Computed values

CaBaAs2O7 (No. 2), free holes / HSE06 + spin-orbit coupling (remark: The holes are so heavy that they may hop rather than move in bands, which the calculation assumes) / thermopower S with 1e+18 carriers/cm³ at 900 K 835 uV/K / thermopower S with 1e+19 carriers/cm³ at 900 K 637 uV/K / thermopower S with 1e+20 carriers/cm³ at 900 K 438 uV/K / thermopower S with 1e+21 carriers/cm³ at 900 K 240 uV/K
Mo2SeS3 (No. 156), free holes / HSE06 + spin-orbit coupling / thermopower S with 1e+18 carriers/cm³ at 900 K 586 uV/K / thermopower S with 1e+19 carriers/cm³ at 900 K 404 uV/K / thermopower S with 1e+20 carriers/cm³ at 900 K 215 uV/K / thermopower S with 1e+21 carriers/cm³ at 900 K 94 uV/K